We ran r2SCAN+rVV10 on Rb3K2InCl6 in C2/m and found that its mean Bader basin volume (Rb) is 28.4 Å³, its mean Bader basin volume (K) is 21.7 Å³, its mean Bader basin volume (In) is 31.9 Å³ and its mean Bader basin volume (Cl) is 38.5 Å³. When erbium orthoniobate (ErNbO4) in C2/c is calculated with r2SCAN, the elastic constant (C44) is 56.8 GPa, the elastic constant (C55) is 93.0 GPa, the elastic constant (C66) is 58.7 GPa, the elastic constant (C15) is 26.0 GPa, the elastic constant (C25) is -4.2 GPa and the elastic constant (C35) is -27.0 GPa. When monoclinic RbTl<sub>2</sub>WCl<sub>8</sub> in P2/m, no. 10 is calculated with HSE06, the sizes of the largest moments within atomic spheres (W) is 0.62 μB. When tetragonal Zr<sub>2</sub>FeCu in P4/mmm, no. 123 is calculated with r2SCAN, the permittivity at 633 nm (ε1) is 0.42 and the permittivity at 633 nm (ε2) is 18. When monoclinic CsCrSnF<sub>6</sub> in Cm, no. 8 is calculated with r2SCAN+U, the sizes of spin moments (with spin-orbit coupling, Cr) is 2.34 μB and the net spin moment (with spin-orbit coupling) is 3.00 μB per formula unit. We ran r2SCAN on orthorhombic Y<sub>3</sub>AuC in Pnma, no. 62 and found that its mean interband ε2 from 800 to 2500 nm is 20. We ran r2SCAN on tetragonal Mn<sub>3</sub>NiRh<sub>12</sub> in P4/mmm, no. 123 and found that its nearest neighbours (Ni–Rh) is 2.64 Å, its nearest neighbours (Rh–Rh) is 2.64 Å and its nearest neighbours (Mn–Rh) is 2.67 Å. We ran r2SCAN+rVV10 on tetragonal Rb<sub>2</sub>MgGeTe<sub>4</sub> in I-42m, no. 121 and found that its quadrupole coupling size (Mg) is 3.19 MHz, its highest NQR line (Mg) is 0.957 MHz, its field gradient Vzz (Ge) is -0.39 ×10²¹ V/m², its field gradient's asymmetry (Ge) is 0.00, its quadrupole coupling size (Ge) is 1.86 MHz and its highest NQR line (Ge) is 0.310 MHz. We ran r2SCAN on NbCuGeSi in P4/nmm (remark: metallic, and in good metals electrons carry most of the heat) and found that its bulk over shear modulus is 1.62, its longitudinal sound speed is 6.33 km/s, its transverse sound speed is 3.69 km/s, its mean sound speed is 4.09 km/s, its Debye temperature is 499 K and its minimum lattice thermal conductivity is 1.3 W/(m K). When monoclinic Cs<sub>2</sub>InBi<sub>2</sub> in C2/m, no. 12 is calculated with r2SCAN+rVV10, the resistivity times mean free path along worst axis is 279 ×10⁻¹⁶ Ω m². We ran HSE06 on orthorhombic CsErCdSe<sub>3</sub> in Cmcm, no. 63 (remark: 4f levels left out) and found that its computed band gap is 3.14 eV. When YPdZnIn in F-43m is calculated with r2SCAN, the plasma frequency is 5.11 eV, the rms Fermi velocity is 7.28 ×10⁵ m/s and the resistivity times mean free path is 14.3 ×10⁻¹⁶ Ω m². When tetragonal Zr<sub>3</sub>TlIn<sub>2</sub> in P4/mmm, no. 123 is calculated with r2SCAN, the states at Fermi level with spin-orbit coupling is 0.57 per eV per atom. When Ni2(OH)3Cl in R-3m is calculated with r2SCAN+U, the hole mass (in the ab plane) is 2.4 m_e and the hole mass (along c) is 5.2 m_e. When rhombohedral MgPt<sub>3</sub>B in R-3m, no. 166 is calculated with r2SCAN, the colour CIELAB (L*) is 79, the colour CIELAB (a*) is 1, the colour CIELAB (b*) is -1 and the colour CIELAB (C*) is 1. We ran r2SCAN on triclinic KSn(SO<sub>4</sub>)F in P-1, no. 2 and found that its hole mass (at 16° from [01−1]) is 0.81 m_e, its hole mass (at 8° from [011]) is 1.4 m_e and its hole mass (at 17° from the normal to the bc plane) is 4.0 m_e.